Computed values

| Formula | Space group | System | observed | Functional | Result |
|---|---|---|---|---|---|
| WSTe | P-3m1 | - | - | PBE+D3(BJ) | density 9.204 g/cm³; mean distance to the nearest neighbour 2.522 Å; lattice constant a 3.321 Å; lattice constant c 12.97 Å; mean distance from the W site to its 6 nearest neighbours 2.570 Å |
| pyrochlore Ta2Hg2O7 | - | - | - | DFT (PBEsol) | density 10.13 g/cm³; mean distance to the nearest neighbour 2.053 Å; lattice constant a 10.47 Å; mean distance from the Hg site to its 2 nearest neighbours 2.267 Å |
| ordered Rb0.5Li0.5Se | P63/mmc | - | - | DFT (PBEsol) | density 3.733 g/cm³; mean distance to the nearest neighbour 2.833 Å; lattice constant a 5.108 Å; lattice constant c 9.854 Å; mean distance from the Rb site to its 6 nearest neighbours 3.197 Å |
| CuAu-ordered Ga0.5Al0.5N | P-4m2 | - | - | DFT (PBE) | density 4.625 g/cm³; mean distance to the nearest neighbour 1.923 Å; lattice constant a 3.168 Å; lattice constant c 4.462 Å; mean distance from the N site to its 4 nearest neighbours 1.938 Å |
| AlScBiN3 | P3m1 | - | - | r2SCAN meta-GGA | density 7.421 g/cm³; mean distance to the nearest neighbour 2.226 Å; lattice constant a 3.209 Å; lattice constant c 8.105 Å; mean distance from the Bi site to its 6 nearest neighbours 2.516 Å |
| CaNa | P4/mmm | - | - | DFT (PBEsol) | density 1.372 g/cm³; mean distance to the nearest neighbour 3.750 Å; lattice constant a 3.843 Å; lattice constant c 5.167 Å; mean distance from the Na site to its 12 nearest neighbours 3.781 Å |
| Sc2CdS4 | P1 | - | - | DFT-LDA | density 3.215 g/cm³; mean distance to the nearest neighbour 2.405 Å; lattice constant a 6.736 Å; lattice constant b 6.874 Å; lattice constant c 7.834 Å |
| PdNi | R-3m | - | - | DFT (PBE) | density 10.27 g/cm³; mean distance to the nearest neighbour 2.629 Å; lattice constant a 2.698 Å; lattice constant c 12.71 Å; mean distance from the Ni site to its 12 nearest neighbours 2.663 Å |
| In2GaAlP4 | P3m1 | - | - | DFT (PBE) | density 3.965 g/cm³; mean distance to the nearest neighbour 2.449 Å; lattice constant a 4.040 Å; lattice constant c 13.34 Å; mean distance from the P site to its 4 nearest neighbours 2.485 Å |
| ordered AlSb0.5P0.5 | P-6m2 | - | - | PBE+D3(BJ) | density 3.560 g/cm³; mean distance to the nearest neighbour 2.467 Å; lattice constant a 4.273 Å; lattice constant c 6.097 Å; mean distance from the Sb site to its 3 nearest neighbours 2.467 Å |
| SnSSe | P3m1 | - | - | PBE+D3(BJ) | density 5.317 g/cm³; mean distance to the nearest neighbour 2.646 Å; lattice constant a 3.749 Å; lattice constant c 23.58 Å; mean distance from the Sn site to its 6 nearest neighbours 2.654 Å |
| NbSSe | R3m | - | - | PBE+D3(BJ) | density 5.710 g/cm³; mean distance to the nearest neighbour 2.506 Å; lattice constant a 3.357 Å; lattice constant c 18.23 Å; mean distance from the Nb site to its 6 nearest neighbours 2.529 Å |
| VZrSr2S6 | P-3m1 | - | - | DFT (PBE) | density 3.674 g/cm³; mean distance to the nearest neighbour 2.562 Å; lattice constant a 6.697 Å; lattice constant c 5.931 Å; mean distance from the V site to its 6 nearest neighbours 2.402 Å |
| rocksalt rubidium bromide | - | ε_[001] = -1%, uniaxial | unstrained RbBr (face-centred cubic, Fm-3m): density 3.35 g/cm³ | DFT (PBEsol) | density 3.424 g/cm³; mean distance to the nearest neighbour 3.397 Å; shortest distance from Rb to its first shell of neighbours 3.397 Å; longest distance from Rb to its first shell of neighbours 3.435 Å; mean transverse strain 0.114 % |
| ordered Ga0.5Al0.5As | Cm | - | - | r2SCAN meta-GGA | density 4.486 g/cm³; mean distance to the nearest neighbour 2.455 Å |
| beta-calcium | - | - | density 1.52 g/cm³ (bcc, 753 K), a = 4.48 Å (γ, bcc) | DFT (PBE) | density 1.577 g/cm³; mean distance to the nearest neighbour 3.799 Å; lattice constant a 4.386 Å; mean distance from the Ca site to its 8 nearest neighbours 3.799 Å |